CsSrF3 [P4/mbm], neutral Sr-on-Cs antisite, 40-atom cell; hybrid DFT (HSE06); calculated largest E<sub>g</sub> near the Fermi energy 7.774 eV; calculated energy separation between the highest filled and lowest empty states 0.000 eV
LiS [Fmmm]; optB88-vdW; reciprocal of the direction-averaged inverse hole effective mass 0.855 m_e
FrAgSnF<sub>6</sub> [P312]; hybrid DFT (HSE06); bulk modulus B<sub>0</sub> 19 GPa
BaNi<sub>3</sub>Zn<sub>2</sub> [P6/mmm]; hybrid DFT (HSE06); electronic DOS in a window of about ±0.4 eV centered on the Fermi energy 0.307 states/eV per atom; VRH shear modulus G 42.14 GPa; E<sub>VRH</sub> 108.4 GPa; stiffness matrix element C11 127.6 GPa; stiffness matrix element C12 45.94 GPa; stiffness matrix element C13 66.62 GPa
PtTa<sub>2</sub>S<sub>2</sub>Se<sub>4</sub>, substitutional phosphorus impurity at the selenium site (3-fold site) in a sheet, doped with 8.33% phosphorus; DFT (r2SCAN) (remark: doubtful); workfunction 5.48 eV
PdV<sub>2</sub>Te<sub>6</sub> [C2/m]; HSE06+D3(BJ); calculated energy gap 0.00 eV
FeCoNi3 [I4mm], (100) surface, 6.1 Å film; hybrid DFT (HSE06) (remark: doubtful: it includes the strain energy of another functional's geometry); surface energy per unit area 1.83 J m-2
LaRu<sub>2</sub>GeP(1 0 0) surface [I4mm], film thickness 8.3 Å; SG4 (remark: doubtful: it includes the strain energy of another functional's geometry); surface energy per unit area 1.97 J m-2
YNbSn [P4/nmm]; optB88-vdW; electronic DOS in a window of about ±0.4 eV centered on the Fermi energy 0.840 states/eV per atom
FeRh<sub>4</sub> [I4/mmm], neutral nitrogen interstitial, 25 atoms per supercell; DFT (LDA) (remark: not the ground state); electronic DOS in a window of about ±0.4 eV centered on the Fermi energy 1.348 states/eV per atom; spin polarisation of the electronic states near the Fermi level 2.88 %; cell spin magnetic moment 11.24 Bohr magnetons; maximum spin magnetic moment on a single atom 2.353 Bohr magnetons
Fe7Ni [P4/mmm], Co substituting for Ni, 1 in 4; DFT (r2SCAN); electronic DOS in a window of about ±0.4 eV centered on the Fermi energy 0.844 states/eV per atom; spin polarisation of the electronic states near the Fermi level -65.92 %; cell spin magnetic moment 77.03 Bohr magnetons; maximum spin magnetic moment on a single atom 2.653 Bohr magnetons
RhCo<sub>5</sub>Ni<sub>4</sub> [P1], substitutional copper impurity at the nickel site (site 2 of 4), site fraction 1/12; DFT (LDA); electronic DOS in a window of about ±0.4 eV centered on the Fermi energy 1.324 states/eV per atom; spin polarisation of the electronic states near the Fermi level -46.40 %; cell spin magnetic moment 33.39 Bohr magnetons; maximum spin magnetic moment on a single atom 1.663 Bohr magnetons
ZrFeNiPd<sub>3</sub> [R3m]; DFT (PBEsol); calculated energy gap 0.00 eV
Ti2Ta, (10-11) film, about 9 Å thick, with Zr for the outermost Ti; DFT (PBEsol); electronic DOS in a window of about ±0.2 eV centered on the Fermi energy 1.553 states/eV per atom
Mo2SeTe3 [Pm], sheet, 3 layers; DFT (LDA) (remark: doubtful); workfunction 4.64 eV
Ca<sub>2</sub>Ni<sub>2</sub>GaC [Immm], neutral gallium on the calcium site, 24 atoms per supercell; HISS; electronic DOS in a window of about ±0.4 eV centered on the Fermi energy 0.278 states/eV per atom
InGa2Al2BAs6 [Cm]; SOGGA11; energy relative to the composition-weighted average of Ga<sub>3</sub>Al<sub>2</sub>BAs<sub>6</sub> and In<sub>3</sub>Al<sub>2</sub>BAs<sub>6</sub> in their Cm forms 2.753 meV/atom
γ-Ba<sub>4</sub>Ta<sub>2</sub>O<sub>9</sub> [P6<sub>3</sub>/m], substitutional manganese impurity at the tantalum site, site fraction 1/4; DFT (r2SCAN); a 6.030 Å; unit-cell edge length c 16.43 Å; avg. dopant–NN distance (3 neighbors) 1.743 Å; volumetric strain based on volume per atom -2.731 %
TiTaMn, (110)-oriented slab, about 11 Å thick, with vanadium in place of the outermost manganese; hybrid DFT (HSE06); calculated energy gap 0.00 eV
Sc<sub>2</sub>SnN [R-3m]; DFT (PBEsol); Debye temperature from elastic constants 472.7 K
Mg<sub>3</sub>Se<sub>2</sub>Te [Cc], substitutional antimony impurity at the selenium site (site 1 of 2), site fraction 1/16; mBJ; cell spin magnetic moment 1 Bohr magnetons; maximum spin magnetic moment on a single atom 0.283 Bohr magnetons
NbPd<sub>2</sub> [I4/mmm]; DFT (LDA) (remark: doubtful: it includes the strain energy of another functional's geometry); ΔH<sub>f</sub> -0.39 eV per atom
Ti<sub>2</sub>InN MAX phase(10-10) surface, film thickness 10.6 Å; HISS; electronic DOS in a window of about ±0.2 eV centered on the Fermi energy 0.537 states/eV per atom
Zr<sub>8</sub>Au(1 1 0) surface [I4/mmm], film thickness 13.5 Å; HISS (remark: doubtful: it includes the strain energy of another functional's geometry); surface energy per unit area 1.84 J m-2